Calculated properties

## CsTlO2 (No. 166)
r²SCAN results
D_calc: 8.31 g/cc

## AlPO4·H2O (No. 1)
r²SCAN results
D_calc: 2.36 g/cc
E_hull (compound itself excluded from the hull): 31 meV/atom
atomisation energy per atom: 5.11 eV per atom

## Mn3TeS2 (No. 63)
r²SCAN results
D_calc: 5.04 g/cc
E_hull (compound itself excluded from the hull): 84 meV/atom
atomisation energy per atom: 3.84 eV per atom

## Ca2CoO4 (Pnma)
r²SCAN+U results
D_calc: 3.34 g/cc
E_hull (compound itself excluded from the hull): 39 meV/atom

## zircon-type lutetium orthovanadate (No. 141)
r²SCAN+rVV10 results
D_calc: 6.35 g/cc
E_hull (compound itself excluded from the hull): -204 meV/atom
atomisation energy per atom: 6.78 eV per atom
experimental value: density = 6.266 g/cm³ (zircon-type, single crystal, 296 K, X-ray density, single-crystal X-ray diffraction)

## Mn3Se4 (Cmmm)
r²SCAN results
D_calc: 5.37 g/cc
E_hull (compound itself excluded from the hull): 27 meV/atom
atomisation energy per atom: 3.63 eV per atom
density of states at the Fermi energy: 0.30 per eV per atom

## Cs2HgMnCl6 (No. 225)
r²SCAN+rVV10 results
D_calc: 4.42 g/cc
E_hull (compound itself excluded from the hull): 4 meV/atom
atomisation energy per atom: 3.13 eV per atom

## CsCuUSe3 (No. 63)
r²SCAN+rVV10 results
D_calc: 6.42 g/cc
E_hull (compound itself excluded from the hull): -109 meV/atom
atomisation energy per atom: 4.52 eV per atom

## Na2ZrSe3 (No. 193)
GGA-PBE results
D_calc: 4.13 g/cc
E_hull (compound itself excluded from the hull): 37 meV/atom
atomisation energy per atom: 3.98 eV per atom

## Ni2FeSn (Fm-3m)
GGA-PBE results
D_calc: 8.93 g/cc
E_hull (compound itself excluded from the hull): 124 meV/atom
atomisation energy per atom: 4.45 eV per atom
density of states at the Fermi energy: 0.67 per eV per atom

## aluminum oxybromide (AlOBr) (No. 29)
rev-vdW-DF2 results
D_calc: 3.35 g/cc
E_hull (compound itself excluded from the hull): 27 meV/atom

## Li6BeSi2 (No. 156)
GGA-PBE results
D_calc: 1.48 g/cc
E_hull (compound itself excluded from the hull): 37 meV/atom
atomisation energy per atom: 2.70 eV per atom
density of states at the Fermi energy: 0.16 per eV per atom

## CuInO(AsO4) (No. 15)
r²SCAN results
D_calc: 5.45 g/cc
atomisation energy per atom: 4.26 eV per atom

## KY2CuSe4 (No. 63)
GGA-PBE results
D_calc: 4.75 g/cc
E_hull (compound itself excluded from the hull): -10 meV/atom
atomisation energy per atom: 4.44 eV per atom

## ThRhBi (No. 216)
GGA-PBE results
D_calc: 11.40 g/cc
atomisation energy per atom: 5.70 eV per atom

## MgB3C (No. 127), non-spin-polarized
r²SCAN results
D_calc: 2.55 g/cc
atomisation energy per atom: 5.56 eV per atom
density of states at the Fermi energy: 0.12 per eV per atom

## rocksalt cadmium oxide
r²SCAN results
D_calc: 8.18 g/cc
experimental value: density = 8150 kg/m³ (cubic, 298 K)

## Si3B3O9(BO3) (No. 1)
GGA-PBE results
D_calc: 1.01 g/cc
atomisation energy per atom: 6.55 eV per atom

## Ba2AsI (No. 166)
r²SCAN+rVV10 results
D_calc: 4.80 g/cc
E_hull (compound itself excluded from the hull): -69 meV/atom
atomisation energy per atom: 4.00 eV per atom

## Rb4MnF6 (I4/mmm)
r²SCAN+U results
D_calc: 3.90 g/cc
E_hull (compound itself excluded from the hull): 8 meV/atom

## HgPd2Se3 (P-3m1)
r²SCAN results
D_calc: 8.50 g/cc
density of states at the Fermi energy: 0.138 per eV per atom

## Bi2CdTiO6 (No. 146)
r²SCAN results
D_calc: 8.09 g/cc
E_hull (compound itself excluded from the hull): 28 meV/atom
atomisation energy per atom: 4.63 eV per atom

## MnTaO3F (No. 4)
r²SCAN+U results
D_calc: 6.85 g/cc
E_hull (compound itself excluded from the hull): 22 meV/atom

## SrBi2O4Cl (P4/mmm)
r²SCAN+rVV10 results
D_calc: 7.12 g/cc
E_hull (compound itself excluded from the hull): 144 meV/atom
atomisation energy per atom: 4.21 eV per atom
density of states at the Fermi energy: 0.57 per eV per atom

## Mo3N4Te7I4 (No. 1)
r²SCAN+rVV10 results
D_calc: 4.94 g/cc
atomisation energy per atom: 3.52 eV per atom

## K6Po2Te (I4/mmm)
r²SCAN+rVV10 results
D_calc: 3.09 g/cc
E_hull (compound itself excluded from the hull): 4 meV/atom
atomisation energy per atom: 2.55 eV per atom

## Fe3Ge2Sb (P6/mmm)
r²SCAN results
D_calc: 7.59 g/cc
E_hull (compound itself excluded from the hull): 105 meV/atom
atomisation energy per atom: 3.99 eV per atom
density of states at the Fermi energy: 0.30 per eV per atom

## CaNb2O4 (No. 26)
r²SCAN results
D_calc: 5.46 g/cc
E_hull (compound itself excluded from the hull): 26 meV/atom
atomisation energy per atom: 6.66 eV per atom

## Sr2RhSi3 (No. 191)
r²SCAN results
D_calc: 4.38 g/cc
E_hull (compound itself excluded from the hull): 52 meV/atom
atomisation energy per atom: 4.48 eV per atom
density of states at the Fermi energy: 0.54 per eV per atom

## Zr3N3SF (No. 63)
r²SCAN results
D_calc: 5.01 g/cc
E_hull (compound itself excluded from the hull): 119 meV/atom
atomisation energy per atom: 6.59 eV per atom

## TiAl2Si (No. 119)
r²SCAN results
D_calc: 3.69 g/cc
E_hull (compound itself excluded from the hull): 17 meV/atom
atomisation energy per atom: 4.55 eV per atom
density of states at the Fermi energy: 0.22 per eV per atom

## SiHS (No. 43)
r²SCAN results
D_calc: 1.75 g/cc
E_hull (compound itself excluded from the hull): 36 meV/atom
atomisation energy per atom: 3.68 eV per atom